Crystal; Symmetry; Method; Remark; Result
BaSrYNbO6; F-43m; AFQMC on the volume (with the RPA's size correction); -; "bulk modulus K calculated with AFQMC 146 GPa; equilibrium volume V_0 from auxiliary-field QMC 14.72 Å³ per atom; relative AFQMC correction to the equilibrium volume -0.8 %"
Sr2CoSe4; Pc; r²SCAN; -; formation energy from the elements -1.4 eV/atom
SrSnNbN3; P4/nmm; r²SCAN; -; volume 16 Å³ per atom
Sc4Si; P-1; r²SCAN; the magnetic order is undecided; "site magnetic moment (max.) 0.45 Bohr magnetons; magnetization 0.13 T; magnitude of the spin polarization at the Fermi level 0.00 %; ferromagnetic stabilization energy relative to the lowest competing magnetic order 0.0 meV per magnetic atom"